{"compound": "Eu2BiSb2", "space_group": "Immm", "method": "PBEsol", "electronic density of states near the Fermi level (within about 0.2 eV) [states/eV per atom]": 1.982, "spin polarization near E_F [%]": 82.69, "largest on-site spin moment [μB]": 6.522}
{"compound": "LaY2Ni4Zn2", "space_group": "C2/m", "method": "PBEsol", "volume per atom [Å3/atom]": 17.6}
{"compound": "Ga4Al4Sb5As3", "space_group": "P3m1", "method": "PET-MAD-S 1.6+D3(BJ) (machine-learned potential)", "volume per atom [Å3/atom]": 26.3}
{"compound": "TiRuNi2Ge2", "space_group": "P4mm", "method": "r2SCAN", "E_f [eV per atom]": -0.34}
{"compound": "Zr3PtNiMnAl3", "space_group": "P-6", "method": "r2SCAN", "E_f [eV per atom]": -0.69}
{"compound": "Sr4PdCuZn2", "space_group": "P-62m", "method": "HSE06", "remark": "doubtful", "electronic density of states near the Fermi level (within about 0.4 eV) [states/eV per atom]": 0.603}
{"compound": "W2TiSe4Te2", "space_group": "P3m1", "method": "r2SCAN+rVV10", "volume per atom [Å3/atom]": 23.2}
{"compound": "Sr2Lu2O5", "space_group": "P4/mmm", "method": "SOGGA", "remark": "without LO-TO splitting", "highest optical phonon frequency at Γ [cm-1]": 742}